DFT results

## YAuF6 (space group P4212)
r²SCAN results
magnetization M: 0.0 Bohr magnetons per atom

## Sr8ScHfV6O24 (space group Pm-3m)
r²SCAN results
magnetization M: 0.1 Bohr magnetons per atom

## Ba2Mn2Co4Ni4Be3Si3As4 (space group I4/mmm)
r²SCAN results
magnetization M: 0.0 Bohr magnetons per atom

## GeS3 (space group C2/m)
r²SCAN+rVV10 results
magnetization M: 0.0 Bohr magnetons per atom

## NiMoN2 (space group R3m)
r²SCAN results
magnetization M: 0.0 Bohr magnetons per atom

## Ti2CoB6 (space group Pmma)
r²SCAN results
magnetization M: 0.0 Bohr magnetons per atom

## Zr7B3 (space group R-3m)
r²SCAN results
magnetization M: 0.0 Bohr magnetons per atom

## TiMnRu2Si2 (space group P-3m1)
PBEsol results
magnetization M: 0.0 Bohr magnetons per atom

## Mn4C3N (space group P-43m)
r²SCAN results
magnetization M: 1.1 Bohr magnetons per atom

## LiVCoGe (space group F-43m)
r²SCAN results
magnetization M: 0.2 Bohr magnetons per atom

## NaCdBi (space group P63mc)
r²SCAN+rVV10 results
magnetization M: 0.0 Bohr magnetons per atom

## Ac2NiMnO6 (space group Fm-3m)
r²SCAN+U results
magnetization M: 0.5 Bohr magnetons per atom

## MnFeCo2 (space group Pmm2)
OFR2 results
magnetization M: 0.0 Bohr magnetons per atom

## CrTiO4 (space group Cc)
r²SCAN+U results
magnetization M: 0.3 Bohr magnetons per atom

## Ta5N3 (space group Pca21)
r²SCAN results
magnetization M: 0.0 Bohr magnetons per atom

## PdAs2S4 (space group P21/c)
r²SCAN+rVV10 results
magnetization M: 0.0 Bohr magnetons per atom

## MnInF3 (space group P213)
r²SCAN+U results
magnetization M: 0.0 Bohr magnetons per atom

## GeIrO3 (space group P-1)
r²SCAN results
magnetization M: 0.0 Bohr magnetons per atom

## Hg3BeS4 (space group I-42m)
r²SCAN+rVV10 results
magnetization M: 0.0 Bohr magnetons per atom

## ordered Hg0.25Cd0.75Te (space group Pmn21)
r²SCAN+rVV10 results
magnetization M: 0.0 Bohr magnetons per atom

## HgV2O6 (space group Pbcn)
r²SCAN+rVV10 results
magnetization M: 0.0 Bohr magnetons per atom

## CrTi2O7 (space group P-3)
r²SCAN+rVV10 results
magnetization M: 0.0 Bohr magnetons per atom

## Zr4Mo3Tc5 (space group P-6m2)
r²SCAN results
magnetization M: 0.0 Bohr magnetons per atom

## La3MoAs5 (space group Pnma)
r²SCAN+rVV10 results
magnetization M: 0.0 Bohr magnetons per atom